DFT (r2SCAN) run on amorphous gallium zinc oxide with an atomic Ga:Zn ratio of 1:5, O atom (bonded to 4 Zn; 2.84 Å from the defect) at interstitial H (charge +1; as a hydroxyl; nearest metals Zn at 2.3 Å, Zn at 2.4 Å, Zn at 2.5 Å, Zn at 2.7 Å and Zn at 3.0 Å) (remark: such values missed their lab check; a learned potential made the glass) finished: quadrupole coupling C_Q of ¹⁷O = -2.45 MHz, field-gradient asymmetry η = 0.64